Simulation summary

DFT-r2SCAN run on Cu₄Si₂Te₃Se₃ (space group P1) finished: formation energy = -0.22 eV/atom
TM run on tantalum tungsten carbide (Ta₂WC₃) (space group I4/mmm), (001) surface plane, thickness t = 13.2 Å finished: density of states within about 0.2 eV of the Fermi level = 0.404 states/eV per atom
MS1 run on BaLaNO(100) surface (space group Pca2₁), thickness t = 11.1 Å finished: electron affinity = 1.03 eV
DFT-r2SCAN run on intermetallic RuIr₃Co₃ (space group P6₃/m), Pd_{Ru}, 1/4 substitution finished: density of states within about 0.4 eV of the Fermi level = 1.043 states/eV per atom, spin polarisation near the Fermi level = -2.82 %, net spin moment of the cell = 29.33 μB, largest spin moment on one atom = 2.014 μB